1. monoclinic zirconium oxide (space group P2₁/c), nearest-neighbor N_O–N_O pair, charge +3, spin 1/2, on the O site with 3 Zr at a mean 2.09 Å and the O site with 3 Zr at a mean 2.09 Å, about C1 symmetry, nucleus: Zr with 5 O at 2.01 to 2.13 Å and 2 N at 2.30 to 2.36 Å, 2.3 Å from the atom with the most spin: HSE06 (remark: the isotropic part is numerically unsure by about 3 MHz; the isotropic part lacks core polarization) isotropic ⁹¹Zr hyperfine coupling a 24.2 MHz
2. ZrSiO₄ (zirconium orthosilicate) (space group I4₁/amd), nearest-neighbor Al_Si–V_O pair, charge +2, spin 1/2, about C1 symmetry, nucleus: Zr with 8 O at 2.11 to 2.31 Å, 2.18 Å from the atom with the most spin: PBEsol on HSE06 geometries (remark: the isotropic part is numerically unsure by about 3 MHz; the isotropic part lacks core polarization) isotropic ⁹¹Zr hyperfine coupling a 9.25 MHz
3. HfZrO₄ (hafnium zirconate) (space group Pc), nearest-neighbor F_O–W_Hf pair, polar orthorhombic phase, Hf and Zr in alternate (001) planes, charge 0, spin 3/2, on the O site with 2 Hf and 1 Zr at a mean 2.11 Å, about C1 symmetry, nucleus: Zr with 7 O at 2.04 to 2.25 Å, 3.35 Å from the atom with the most spin: HSE06 (remark: hardly checked against measurements for such a metal; the isotropic part is numerically unsure by about 3 MHz; the isotropic part lacks core polarization) isotropic ⁹¹Zr hyperfine coupling a -6.38 MHz
4. monoclinic hafnium dioxide, nearest-neighbor Ti_Hf–Zr_Hf pair, charge +1, spin 1/2, about C1 symmetry, nucleus: Zr with 7 O at 2.03 to 2.24 Å, part of the defect, 2.24 Å from the atom with the most spin: PBEsol on HSE06 geometries (remark: hardly checked against measurements for such a metal; the isotropic part is numerically unsure by about 3 MHz; the isotropic part lacks core polarization) isotropic ⁹¹Zr hyperfine coupling a 5.33 MHz